PET-OMAD-S (machine-learned potential) predicts that In₂Ga₂As₃Sb [Cm, no. 8] (-4.5% biaxial (001) strain at constant perpendicular cell length) has a strain-induced change in total energy of 45.55 meV atom⁻¹ and a mean in-plane stress (negative in compression) of -6.686 GPa.
DFT (PBE) gives ZrVTa₂Ti₂C₆ [P3m1, no. 156] ((0001) in-plane biaxial strain of -2%) (remark: doubtful: it includes the strain energy of another functional's geometry) a strain-induced change in total energy of 30.75 meV atom⁻¹.
PW91 gives In₃Ga₅N₈ [Pm, no. 6] ((001) in-plane biaxial strain of +1%) a strain-induced change in total energy of 2.282 meV atom⁻¹ and a mean in-plane stress (negative in compression) of 2.661 GPa.
PET-OMAD-S (machine-learned potential) gives VTiCN [P4/mmm, no. 123] (+2% uniaxial deformation along [001]) a strain-induced change in total energy of 6.055 meV atom⁻¹ and a uniaxial stress (tension positive) of 10.20 GPa.
PET-OMat-S (machine-learned potential) gives Hf₃TiNb₂N₆ [C2/m, no. 12] (-3% uniaxial deformation along [001]) a strain-induced change in total energy of 9.211 meV atom⁻¹ and a uniaxial stress (tension positive) of -9.217 GPa.
GFN1-xTB (tight binding) gives HfTiV2N4 [P2/m] (+3% biaxial strain in the (001) plane, other dimensions held) (remark: doubtful: it relaxed to a cell whose proportions differ from the given one's by over 8%) a strain-induced change in total energy of 21.79 meV atom⁻¹ and a mean in-plane stress (negative in compression) of 11.76 GPa.
GFN1-xTB (tight binding) gives cubic gallium arsenide (+3% biaxial (001) strain at constant perpendicular cell length) a strain-induced change in total energy of 15.79 meV atom⁻¹ and a mean in-plane stress (negative in compression) of 3.269 GPa.
GFN1-xTB (tight binding) predicts that 2H-silicon carbide (strained +3.38% in shear between [0001] and [11̄00]) has a strain-induced change in total energy of 4.327 meV atom⁻¹ and a stress in shear of 3.619 GPa.
PET-OMAD-S (machine-learned potential) predicts that Cu₂CdSiSe₄ [I4̄, no. 82] ((001) in-plane biaxial strain of +1.2%) has a strain-induced change in total energy of 1.283 meV atom⁻¹ and a mean in-plane stress (negative in compression) of 0.771 GPa.
DFT (PBEsol) gives SnZn₃Hf₄O₁₂ [Im3̄, no. 204] (+0.8% uniaxial deformation along [110]) a strain-induced change in total energy of 0.438 meV atom⁻¹ and a uniaxial stress (tension positive) of 1.638 GPa.
r2SCAN meta-GGA gives a sheet of Hf2TiSe6 (+2% uniaxial strain along a shortest lattice vector, other dimensions held) a strain-induced change in total energy of 3.410 meV atom⁻¹ and a uniaxial membrane stress (negative in compression) of 1.438 N/m.
r2SCAN meta-GGA predicts that InGa₂AlO₆ [Cm, no. 8] (+3% uniaxial deformation along [010]) (remark: doubtful: it includes the strain energy of another functional's geometry) has a strain-induced change in total energy of 8.675 meV atom⁻¹.
MACE-MPA-0 (machine-learned potential) gives ScIn₂N₃ [Cmc2₁, no. 36] (+0.5% uniaxial deformation along [001]) a strain-induced change in total energy of 0.150 meV atom⁻¹ and a uniaxial stress (tension positive) of 0.617 GPa.
rigid-ion Morse (force field) predicts that rutile GeO2 [P42/mnm] (+3% biaxial strain in the (001) plane) has a strain-induced change in total energy of 23.29 meV atom⁻¹ and a mean in-plane stress (negative in compression) of 12.18 GPa.
EAM (force field) predicts that NiTa₂ [Fm3̄m, no. 225] (+1.6% strain along [001], no Poisson relaxation) has a strain-induced change in total energy of 1.354 meV atom⁻¹ and a uniaxial stress (tension positive) of 1.601 GPa.
MACE-MPA-0 (machine-learned potential) gives Co3Cu2 [P-3m1] (+3.6% uniaxial strain along [0001], other dimensions held) a strain-induced change in total energy of 12.60 meV atom⁻¹ and a uniaxial stress (tension positive) of 9.390 GPa.